Calculations on Hf3ZrO8 (Amm2) (-2.4% uniaxial strain along [010]) with r2SCAN yield a calculated smallest direct gap of 4.992 eV.